{"compound": "MoSTe", "space_group": "R3m, No. 160", "system": "-1.5% biaxial strain in the (0001) plane", "method": "GW (G0W0 from PBE)", "calculated minimum vertical band gap [eV]": 1.500}
{"compound": "BiTeI", "system": "2D sheet, -1% biaxial strain in its plane", "method": "BLYP", "remark": "without LO-TO splitting", "highest-frequency Γ mode without LO–TO splitting [1/cm]": 146}